glassy InGaZnO₄, O atom (bonded to 2 In, 1 Ga and 1 Zn; 3.69 Å from the defect) at an O vacancy holding one H (charge -1; as H on metal; the missing O was bonded to 1 In, 1 Ga and 1 Zn; nearest metals Ga at 1.4 Å, In at 1.7 Å, Zn at 2.2 Å, Zn at 3.3 Å and In at 3.5 Å)
functional: HSE06 on r2SCAN geometries
remark: such values missed their lab check; a learned potential made the glass; metals trap two of the electrons, and in HSE06 such forms are almost never as stable as charge +1
C_Q (e²qQ/h) of ¹⁷O: -2.63 MHz